Simulation summary

When Br10CsP2Rb3 (Pmm2) is calculated with HSE06, the d_max from Rb to its first coordination shell is 3.992 Å.
When CdCsF5Rb2 (Immm) (biaxially strained by -0.75% in the (100) plane) is calculated with HSE06, the d_max from Rb to its first coordination shell is 2.946 Å and the out-of-plane strain normal to (100) is 0.429 %.